Simulation summary

With LDA, we obtain for ordered Hf1.5Ti0.5BiP in P3m1 (remark: doubtful: it includes the strain energy of another functional's geometry) an enthalpy of formation of -0.88 eV/atom.

Calculations on zirconium dibromide in R-3 with HSE (remark: doubtful: it includes the strain energy of another functional's geometry) yield an enthalpy of formation of -1.42 eV/atom. Measurements on ZrBr2 (phase not stated) find a formation enthalpy of -404.6 kJ/mol, or -1.398 eV/atom.

With optB88-vdW, we obtain for Ta3WCu4Al4 in Cm (remark: doubtful: it includes the strain energy of another functional's geometry) an enthalpy of formation of -0.18 eV/atom.

Calculations on ordered Na0.5Li0.5TaS2 in P-3m1 with r2SCAN+D3(BJ)-ATM yield an enthalpy of formation of -1.50 eV/atom.

With GGA-PBEsol, we obtain for CsCl-type LaTl in Pm-3m an enthalpy of formation of -0.46 eV/atom.

With GGA-PBEsol, we obtain for Cu2SiSSe2 in Cmc21 an enthalpy of formation of -0.33 eV/atom.

With r2SCAN+D3(BJ), we obtain for Hf3Zr2S5Se5 in Cm an enthalpy of formation of -1.72 eV/atom.

With r²SCAN, we obtain for ordered Zr2N2Te0.5Se0.5 in C2/m an enthalpy of formation of -1.80 eV/atom.

Calculations on Ti2V4Pd3 in Fmm2 with GGA-PBEsol yield an enthalpy of formation of -0.16 eV/atom.

Calculations on SrRuAlO6 in P312 with GGA-PBEsol yield an enthalpy of formation of -1.92 eV/atom.

With r²SCAN, we obtain for BaSrZnAl in R3m an enthalpy of formation of -0.21 eV/atom.

With LDA, we obtain for BiSbS3 in C2/m (remark: doubtful: it includes the strain energy of another functional's geometry) an enthalpy of formation of -0.35 eV/atom.

With MACE-MPA-0 (machine-learned potential), we obtain for LuAgSn in P63mc an enthalpy of formation of -0.53 eV/atom.

With r²SCAN, we obtain for Sc3Pd2Al3Si in P-62m an enthalpy of formation of -0.77 eV/atom.

Calculations on zinc metasilicate in R3c with LDA (remark: doubtful: it includes the strain energy of another functional's geometry) yield an enthalpy of formation of -2.64 eV/atom. In the lab, ZnSiO3 (phase not stated) shows a formation enthalpy of -1260 kJ/mol (298 K).

With r²SCAN, we obtain for ordered Hf0.5Ti0.5Te2 in Imma an enthalpy of formation of -0.88 eV/atom.

Calculations on beryllium diphosphide in C2/c with WC (remark: doubtful: it includes the strain energy of another functional's geometry) yield an enthalpy of formation of -0.35 eV/atom.

Calculations on Ta3NbRu4 in P4/mmm with MACE-MPA-0 (machine-learned potential) yield an enthalpy of formation of -0.30 eV/atom.

With PET-OMAD-S (machine-learned potential), we obtain for Cu2BSe3 in Cmc21 an enthalpy of formation of -0.13 eV/atom.

With r²SCAN, we obtain for V5S4 in I4/m (remark: doubtful: it includes the strain energy of another functional's geometry) an enthalpy of formation of -1.04 eV/atom.

With MACE-MPA-0 (machine-learned potential), we obtain for YAuO in P4/nmm an enthalpy of formation of -2.33 eV/atom.

With r²SCAN, we obtain for CoRh2Se2S2 in Imma an enthalpy of formation of -0.46 eV/atom.

Calculations on Ga2AlSb3 in P63mc with r²SCAN yield an enthalpy of formation of -0.23 eV/atom.

Calculations on BaHgAsF in P4/nmm with HSE (remark: doubtful: it includes the strain energy of another functional's geometry) yield an enthalpy of formation of -1.85 eV/atom.

With SevenNet-l3i5 (machine-learned potential), we obtain for Mn4GaGe in Cmcm an enthalpy of formation of -0.06 eV/atom.

With PET-MAD-S 1.6+D3(BJ) (machine-learned potential), we obtain for In3PAsSb in Pm an enthalpy of formation of -0.28 eV/atom.

With MS-B86bl, we obtain for Y8CoAgAu in Cm an enthalpy of formation of -0.26 eV/atom.

With r²SCAN, we obtain for TaPt4 in I4/m an enthalpy of formation of -0.59 eV/atom.

Calculations on AcCuTeO6 in P312 with BEEF-vdW (remark: doubtful: it includes the strain energy of another functional's geometry) yield an enthalpy of formation of -1.65 eV/atom.

With r²SCAN, we obtain for RhGeO4 in Cmmm an enthalpy of formation of -1.36 eV/atom.

With GGA-PBEsol, we obtain for Ti2TaP in Cmcm an enthalpy of formation of -0.86 eV/atom.

With AM05, we obtain for Bi2SbTe4 in Imma (remark: doubtful: it includes the strain energy of another functional's geometry) an enthalpy of formation of -0.13 eV/atom.